Simulation summary

monoclinic CdZn2SeTe2 [Cm] by DFT-r2SCAN => calculated E_g (direct) 1.229 eV
tetragonal potassium tantalum niobium oxide (K2TaNbO6) [P4/mmm] by DFT-r2SCAN => average volume per atom 13 Å3/atom